DFT results

formula  symmetry  case  method  calculated E$_{g}$ [eV]  measured
SrSnS$_{2}$  No. 31  -  HSE12  1.04  -
KLiS  -  (100) surface slab, thickness ≈ 13 Å  HSE06  3.37  -
(010) AgGa$_{4}$Al$_{3}$ surface  No. 12  film thickness 5.8 Å  HSE12s  0.00  -
RuCo$_{2}$Ni$_{2}$  No. 12  -  HISS  0.00  -
(11$\bar{2}$0) RuCo$_{3}$ surface  No. 187  film thickness 3.8 Å  HSE06  0.00  -
MoNiP  No. 62  -  HSE06  0.00  MoNiP (Fe2P type, P-62m): band gap = 0 eV (a metal, no gap)
Ca$_{4}$ZnCu$_{5}$Al$_{2}$  No. 38  -  OFR2  0.00  -
CoS2O6F2  P-3  sheet, 1 layer  LDA+U  2.76  -
(100) BaCuSi surface  No. 129  film thickness 4.2 Å  rev-vdW-DF2  0.00  -
chalcopyrite CuInS2  I-42d  -  HSE06  1.33  band gap = 1.53 eV (bulk)
BiSb$_{3}$Te$_{6}$  -  (010) surface slab, roughly 8 angstroms thick, using the ordered phase's crystallographic axes, outermost tellurium atoms replaced by sulfur  HSE06  1.02  -
AuAsS  No. 29  -  vdW-DF3-opt2  0.40  -
BaIrRh$_{2}$In$_{4}$  No. 12  -  HSE06  0.00  -
PdAsN  No. 198  -  PBEsol0  0.93  -
(100) YZnGa$_{3}$ surface  No. 107  film thickness 8.3 Å  r²SCAN  0.00  -
(010) BaSr$_{2}$RhO$_{5}$ surface  No. 71  film thickness 8.9 Å  PBEsol+DMFT  0.00  -